## HfTe4 (P4/mcc)
r2SCAN+rVV10 results
ρ: 7.31 g/cm^3
energy relative to competing phases: 20 meV per atom
cohesive energy per atom: 3.92 eV/atom
N(EF): 0.20 per eV per atom

## HfWO₄ (hafnium tungsten oxide) (C2/m, no. 12)
r2SCAN+rVV10 results
computed VBM–CBM gap: 0.08 eV

## Fe-Co-Ni compound Fe₂Co₅Ni₅ (P4/mmm, no. 123), elements: metals
r2SCAN results
lowest energy change on exchanging the positions of two dissimilar atoms: 0.06 eV

## TlTaSe₃ (thallium tantalum selenide) (Pnma, no. 62)
HSE06 results
valence band complexity factor Nv*K* from HSE06: 2.5
hole mass mh along the lowest-mass direction with the HSE06 hybrid functional: 0.84 m_e
mh* in the heaviest direction (HSE06): 3.29 m_e
HSE06 minimum direct VB1–VB2 splitting near the VBM: 0.00 eV
assured hole complexity factor calculated with the HSE06 hybrid functional: 2.5
assured m*_DOS,h (HSE06): 2.40 m_e

## Ac2Ni2Hg (Cmmm)
r2SCAN results
ρ: 10.17 g/cm^3
energy relative to competing phases: -13 meV per atom
cohesive energy per atom: 3.72 eV/atom
N(EF): 0.75 per eV per atom

## Pt₈Sr₈Te₈SO₄₇ (P1, no. 1)
r2SCANh results
computed Eg (with SOC): 3.36 eV
ρ: 6.58 g/cm^3
energy relative to competing phases: 67 meV per atom

## Ba₈Nb₇O₂₄ (barium niobium oxide) (P3m1, no. 156)
r2SCAN results
G: 58 GPa

## Rb4BiSc(IO3)10 (C2)
r2SCAN results
atomic volume: 17.0 Å³/atom